Computed values

Crystal & System & Method & Remark & Reaction energy of the ligand's uptake [eV] \\
\hline
fluorinated (-111) surface of monoclinic HfO2 with 18.3 F atoms per nm² & reaction Hf(C2H5)2* + F* + Zn(C2H5)2(g) → Hf(C2H5)3* + ZnF(C2H5)(g) at a top Hf atom (originally bonded to 6 F; already out on the surface, 6.3 Å from its lattice site), restructured surface, 1.31 nm² supercell & ωB97M-V//r2SCAN+rVV10 & not checked against measurements; the surface has many rebuilt forms, and lower ones may exist; the surface is metastable, as it has a lower form & 1.29 \\